Calculated properties

[GGA-PBE] D022 titanium trialuminide, mercury dopant on an aluminum site (site 2 of 2), 1/27 substitution: DOS near EF (about ±0.4 eV) = 0.475 states/eV per atom
[AM05] trigonal ZrNb3C2N2 in P3m1: DOS near EF (about ±0.4 eV) = 0.372 states/eV per atom
[GGA-PBE] ZrTaTe4 in P-3m1, Nb substituting for Ta, 1 in 4: DOS near EF (about ±0.4 eV) = 0.496 states/eV per atom
[PW91] rock-salt indium nitride in Fm-3m, neutral indium vacancy, 32 atoms per supercell (remark: doubtful): DOS near EF (about ±0.4 eV) = 0.380 states/eV per atom
[r²SCAN] cubic perovskite BaMoO3, neutral barium vacancy, 40 atoms per supercell: DOS near EF (about ±0.4 eV) = 0.369 states/eV per atom
[DFT-LDA] cubic Si7C in P-43m, neutral carbon vacancy, 32 atoms per supercell: DOS near EF (about ±0.4 eV) = 0.264 states/eV per atom
[GGA-PBE] hexagonal ZrCo6Ge6 in P6/mmm: DOS near EF (about ±0.4 eV) = 0.763 states/eV per atom
[optB86b-vdW] hexagonal PtAu in P-6m2, mercury dopant on a gold site, 1/18 substitution: DOS near EF (about ±0.4 eV) = 0.548 states/eV per atom
[rev-vdW-DF2] NbMoSe4, sheet: DOS near EF (about ±0.4 eV) = 0.604 states/eV per atom
[GGA-PBEsol] trigonal WSiC2 in P3m1, neutral silicon antisite on the tungsten site (site 2 of 3), 48 atoms per supercell: DOS near EF (about ±0.4 eV) = 0.341 states/eV per atom
[r²SCAN] trigonal TaSi5C6 in P3m1, boron dopant on a carbon site (site 3 of 6), 1/24 substitution: DOS near EF (about ±0.4 eV) = 0.184 states/eV per atom
[GGA-PBEsol] NaCl-type scandium arsenide, neutral scandium antisite on the arsenic site, 32 atoms per supercell: DOS near EF (about ±0.4 eV) = 0.338 states/eV per atom
[DFT-LDA] β-titanium trichloride in P6_3/mcm, neutral titanium vacancy, 24 atoms per supercell (remark: doubtful: the average over energy may be far from the value at the Fermi level itself, and can even change the other way): DOS near EF (about ±0.4 eV) = 0.103 states/eV per atom
[GGA-PBEsol] cubic Li2RhGa in F-43m: DOS near EF (about ±0.4 eV) = 0.331 states/eV per atom
[GGA-PBEsol] cubic TbLaCo4 in F-43m: DOS near EF (about ±0.4 eV) = 2.113 states/eV per atom, spin polarisation in the vicinity of the Fermi level = -61.50 %, maximum atom-resolved spin moment = 5.843 μ_B
[GGA-PBE] HfTiSi4 in Pm: DOS near EF (about ±0.4 eV) = 0.268 states/eV per atom